Computed values

| Compound | Case | Method | Remark | Mean magnitude of the ¹¹⁵In quadrupolar coupling constant C_Q over 7 sites where that atom is In [MHz] | Lower end of the range of ¹¹⁵In C_Q magnitudes at 7 indium sites [MHz] | Unsigned quadrupolar coupling C_Q of the ¹¹⁵In nucleus, greatest value among 7 sites where the species is In [MHz] | 1σ variation over 7 In sites in the unsigned ¹¹⁵In NMR quadrupolar coupling C_Q [MHz] |
|---|---|---|---|---|---|---|---|
| amorphous InGaZnO4 of low density (4.75 g/cm³) | nearest metal to an H on metal at an O vacancy holding one H (charge +1) | HSE06 on r2SCAN geometries | such values missed their lab check, which had only other elements; a learned potential made the glass; some sites include a lasting rearrangement of the glass | 279 | 198 | 423 | 76 |